DFT results

Ti₃Ru₄Ni₂Al₃ in P3m1, no. 156 by DFT-HSE06 (remark: doubtful: it includes the strain energy of another functional's geometry) => configurational energy relative to the ordered P3̄m1 structure containing 67% unlike pairs 5.628 meV/atom